Computed values

## m-HfO₂, Ca(Hf) center, total spin moment of 0 μB in the 0 charge state and 1 μB in the -1 charge state, with a metastable structure in the -1 charge state
DD-r2SCAN results
remark: one charge is never the lowest (negative U)
mass-weighted lattice relaxation ΔQ between the 0 and -1 charge states: 7.18 amu^½ Å
max. atomic displacement, 0/-1: 1.22 angstrom

## beta-Si₃N₄, Ptᵢ center, total magnetization (μB): 0 for q = 0, 1 for q = -1
DD-r2SCAN results
remark: one charge is never the lowest (negative U)
mass-weighted lattice relaxation ΔQ between the 0 and -1 charge states: 1.71 amu^½ Å
max. atomic displacement, 0/-1: 0.17 angstrom

## low quartz (SiO₂), Pb(Si) center, total magnetization (μB): 0 for q = 0, 1 for q = -1
DFT-HSE06 results
mass-weighted lattice relaxation ΔQ between the 0 and -1 charge states: 5.24 amu^½ Å
max. atomic displacement, 0/-1: 0.51 angstrom

## O interstitial near the amorphous Al₂O₃/bixbyite In₂O₃(001) interface, at a depth of 1.9 Å in amorphous Al₂O₃ from interface 2, bonded to 2 Al + 1 In for q = +2 and to 4 Al for q = -2
DFT-HSE06 results
remark: one site in one model; the glass itself may hold the carrier; the defect moves or rebonds away from this site; this method missed its lab check; includes rebonding
1D configuration coordinate offset ΔQ, charge states 0/-2: 17.3 amu^½ Å

## ZnGaInO₄ (#10), Al(Ga)–V(O) complex, cation-ordered structure, O site coordinated by 2 Ga + 2 Zn, average distance 1.99 Å, total magnetic moment 1 μB for q = +1 and 0 μB for q = 0, metastable configuration for q = +1
HISS results
remark: one charge is never the lowest (negative U); the pair isn't bound at some charges
mass-weighted lattice relaxation ΔQ between the +1 and 0 charge states: 5.05 amu^½ Å
max. atomic displacement, +1/0: 0.31 angstrom

## 4H-SiC, Ag(Si) center, hexagonal Si site, spin moment 1 μB in charge state -2 and 0 μB in charge state -3, metastable in charge state -3
DD-r2SCAN results
mass-weighted lattice relaxation ΔQ between the -2 and -3 charge states: 0.61 amu^½ Å
max. atomic displacement, -2/-3: 0.04 angstrom

## alpha-Al₂O₃ (#167), Ruᵢ center, total spin moment of 1 μB in the +3 charge state and 0 μB in the +2 charge state, with a metastable structure in the +2 charge state
HISS results
mass-weighted lattice relaxation ΔQ between the +3 and +2 charge states: 1.00 amu^½ Å
max. atomic displacement, +3/+2: 0.07 angstrom

## wurtzite GaN (#186), Si(N) center, total spin moment of 1 μB in the +4 charge state and 0 μB in the +3 charge state, with a metastable structure in the +4 charge state
DD-r2SCAN results
remark: it has rearranged away from the named sites; one charge is never the lowest (negative U); the same atoms are lower as another defect; an unsure charge correction
mass-weighted lattice relaxation ΔQ between the +4 and +3 charge states: 2.57 amu^½ Å
max. atomic displacement, +4/+3: 0.15 angstrom